According to r²SCAN+rVV10, ZrSnGe2Se6 [P312] has a D_calc of 5.15 g/cm^3, a decomposition energy (negative if stable) of 41 meV/atom and a cohesive energy Ec of 4.04 eV atom⁻¹.

At the r²SCAN+rVV10 level, iridium monoboride (IrB) [F-43m, no. 216] shows a D_calc of 13.14 g/cm^3, a decomposition energy (negative if stable) of 291 meV/atom and a cohesive energy Ec of 6.89 eV atom⁻¹.

At the r²SCAN+D4 level, TaSi2P4 [R3m, no. 160] shows a D_calc of 4.44 g/cm^3 and a N(EF) of 0.297 per eV per atom.

According to r²SCAN+rVV10, CaBrF [R-3m] has a D_calc of 3.49 g/cm^3 and a cohesive energy Ec of 4.76 eV atom⁻¹.

At the r2SCAN meta-GGA level, PtRuZrHfSb2 [Pmm2, no. 25] shows a D_calc of 10.62 g/cm^3, a decomposition energy (negative if stable) of 3 meV/atom and a cohesive energy Ec of 5.84 eV atom⁻¹.

According to rev-vdW-DF2, SbAsTe2S [R3m, no. 160] has a D_calc of 5.79 g/cm^3 and a decomposition energy (negative if stable) of 15 meV/atom.

At the r2SCAN meta-GGA level, GaCuSi2As4 [I-4, no. 82] shows a D_calc of 4.83 g/cm^3, a decomposition energy (negative if stable) of -13 meV/atom and a cohesive energy Ec of 3.65 eV atom⁻¹.

At the r²SCAN+rVV10 level, Y4N3Br [R-3m, no. 166] shows a D_calc of 5.83 g/cm^3, a cohesive energy Ec of 5.96 eV atom⁻¹ and a N(EF) of 0.412 per eV per atom.

At the r²SCAN+rVV10 level, AgLi2Sb [F-43m, no. 216] shows a D_calc of 5.67 g/cm^3 and a cohesive energy Ec of 2.79 eV atom⁻¹.

According to r²SCAN+rVV10, Ta2ZrS6 [P-31m, no. 162] has a D_calc of 5.82 g/cm^3, a decomposition energy (negative if stable) of 44 meV/atom, a cohesive energy Ec of 5.93 eV atom⁻¹ and a N(EF) of 0.42 per eV per atom.

According to r2SCAN meta-GGA, TaZnCaN3 [Cc, no. 9] has a D_calc of 6.30 g/cm^3, a decomposition energy (negative if stable) of 12 meV/atom and a cohesive energy Ec of 5.39 eV atom⁻¹.

According to r²SCAN+U, NbVO4 [C2/m] has a D_calc of 4.49 g/cm^3 and a decomposition energy (negative if stable) of -39 meV/atom.